rev-vdW-DF2 predicts that Cu2GaBTe4 (I-4) (+1% uniaxial strain along [100]) has a volume of 25.5 Å^3/atom. DFT-r2SCAN gives CaIn2O4 (calcium indium oxide) (Cmcm) a volume of 12.6 Å^3/atom. rev-vdW-DF2 predicts that SnHg2Cd2S5 (Imm2) has a volume of 27.8 Å^3/atom. DFT-r2SCAN gives Lu4Si3GeO14 (Pm) a volume of 12.5 Å^3/atom.